Simulation summary

Crystal; Space group; System; Functional; Remark; Result
MoSTe; -; freestanding sheet; DFT-HSE06; doubtful; electron affinity 4.6 eV
cadmium manganese oxide (CdMnO2); P3m1; -; DFT-HSE06; not the ground state; net magnetic moment 1.2 μB per atom
Sb2Te3; -; sheet, two layers, turned 180°, Te over Te; PBE+D3(BJ)+SOC; -; computed band gap 0.3 eV
BaSrMnWO6; F-43m; 1:1 superlattice; DFT-r2SCAN; -; largest spin moment on one atom 4.115 μB
BaSrCuO2Br; R-3m; 2 + 2 superlattice; PBE+D3(BJ); doubtful; hole mass (harmonic mean over directions) 8.359 m_e
C; -; freestanding sheet, bilayer, parallel stacking, C over C; MS2; doubtful; work function 4.1 eV
titanium palladium nickel silicide (TiPd2NiSi4); Pm; -; rSCAN; doubtful: it includes the strain energy of another functional's geometry; formation energy -0.4 eV per atom
VSSe; -; sheet, two layers, parallel, Se over S; DFT (LDA); doubtful; work function 5.6 eV